gallium monosulfide, atomically thin sheet, +4.5% biaxial strain in its plane; DFT (PBEsol) (remark: doubtful); hole effective mass (harmonic mean over directions): 1.748 m₀
chromous fluoride [#14], +2.25% uniaxial strain along [100], other dimensions held; DFT (r2SCAN) (remark: doubtful); hole effective mass (harmonic mean over directions): 5.410 m₀
Na2TaNO6 [#155]; DFT (PBEsol) (remark: doubtful); hole effective mass (harmonic mean over directions): 1.826 m₀
LuScAl2O6 [#14]; DFT (PBE); hole effective mass (harmonic mean over directions): 1.257 m₀; Hill-averaged shear modulus G_H: 66.26 GPa; Young's modulus (Voigt–Reuss–Hill average): 172.6 GPa
ordered Ge0.5Si0.5O2 [#82]; optB88-vdW (remark: doubtful); hole effective mass (harmonic mean over directions): 3.323 m₀
Sc3YIn2N6 [#12]; DFT (PBE) (remark: doubtful); hole effective mass (harmonic mean over directions): 0.521 m₀
ordered AlP0.2As0.8 [#160], +0.5% biaxial strain in the (0001) plane; revTPSS; hole effective mass (harmonic mean over directions): 0.282 m₀; energy relative to the unstrained structure: 0.575 meV atom⁻¹; avg. in-plane stress (+ = tension): 0.822 GPa
CaMgPt3O8 [#160]; DFT (PBEsol) (remark: doubtful); hole effective mass (harmonic mean over directions): 5.001 m₀
Cd2Be2ZnTe5 [#160]; DFT (r2SCAN); hole effective mass (harmonic mean over directions): 0.322 m₀
Cu3In2AlO6 [C2/m]; DFT (PBE) (remark: doubtful); hole effective mass (harmonic mean over directions): 3.047 m₀
ordered Na0.25Li1.75O [#8]; rev-vdW-DF2 (remark: doubtful); hole effective mass (harmonic mean over directions): 2.916 m₀
Rb2Se3 [Cmc21], -0.75% uniaxial strain along [010]; RPBE; hole effective mass (harmonic mean over directions): 1.454 m₀
Ge3Si3N8 [C2], +2% biaxial strain in the (010) plane; DFT (PBEsol) (remark: doubtful); hole effective mass (harmonic mean over directions): 1.384 m₀
paraelectric lithium metaniobate; optB88-vdW; hole effective mass (harmonic mean over directions): 1.808 m₀
In5B2N7 [#160]; DFT (r2SCAN); hole effective mass (harmonic mean over directions): 0.195 m₀
PbHfO2S [#123], at 12 GPa; DFT (r2SCAN) (remark: doubtful); hole effective mass (harmonic mean over directions): 0.188 m₀
Pb2ZrSnO6 [#38]; DFT (PBEsol); hole effective mass (harmonic mean over directions): 0.640 m₀
wurtzite GaAs [P63mc], -2.25% uniaxial strain along [11-20]; DFT (r2SCAN); hole effective mass (harmonic mean over directions): 0.143 m₀; energy relative to the unstrained structure: 4.720 meV atom⁻¹; uniaxial stress σ (positive in tension): -2.954 GPa; vs experimental value: unstrained GaAs (phase not stated): hole mass = 0.082 m_e (4 K)
SnSi4C5 [R3m], +2.25% shear strain between [1-100] and [0001]; DFT (PBE); hole effective mass (harmonic mean over directions): 0.614 m₀; energy relative to the unstrained structure: 2.283 meV atom⁻¹; shear stress τ: 2.806 GPa
TaSbO5 [#26]; DFT (PBEsol); hole effective mass (harmonic mean over directions): 1.967 m₀; Hill-averaged shear modulus G_H: 68.91 GPa; Young's modulus (Voigt–Reuss–Hill average): 181.2 GPa; ν_H: 0.315; polycrystalline longitudinal elastic wave velocity v_l: 6.197 km/s
ordered Si0.625Ge0.375 [#215]; DFT (PBE); hole effective mass (harmonic mean over directions): 0.162 m₀
SrCaHf2O6 [#123]; DFT-LDA (remark: doubtful); hole effective mass (harmonic mean over directions): 1.244 m₀
LuInTa2O8 [#3], +1.5% biaxial strain in the (001) plane; rSCAN (remark: doubtful); hole effective mass (harmonic mean over directions): 1.700 m₀
CdSnO2 [P4mm]; PBE+D3; hole effective mass (harmonic mean over directions): 0.759 m₀